crystal  system  theory  remark  RA_doped − RA_clean [fΩ m²]  AR [fΩ m²]  mean reflection coefficient for electrons [%]  Landauer conductance per unit area [×10¹⁵ S/m²]
interstitial N at the Σ7 (321)[-111] symmetric tilt grain boundary in CsCl-type RuAl  1.0 solute atoms per nm²  r2SCAN + Landauer transport  this method missed its lab check on pure metals' clean boundaries; may not be converged  -0.050  1.07  59.3  0.5563
phosphorus at a Σ3 (110) twist grain boundary in body-centered cubic molybdenum  substituting for Mo, 4.75 solute atoms per nm²  PBEsol + Landauer transport  the same calculation in r2SCAN missed its lab check on pure metals' clean boundaries; the solute changed the boundary's structure; may not be converged  0.163  0.904  52.0  0.5751
Cl at the [1-10]-tilt Σ11 (113) symmetric grain boundary in fcc Ir  substituting for Ir, 8.16 solute atoms per nm²  r2SCAN + Landauer transport  this method missed its lab check on pure metals' clean boundaries; the solute changed the boundary's structure; the solute may have parted the grains; may not be converged  0.931  1.22  71.2  0.5863
B substituting for Si at the Σ5 (310)[001] symmetric tilt grain boundary in fluorite CoSi2  1.12 solute atoms per nm²  LAK + Landauer transport  the same calculation in r2SCAN missed its lab check on pure metals' clean boundaries; a lower structure may exist; may not be converged  0.41  2.88  69.4  0.2406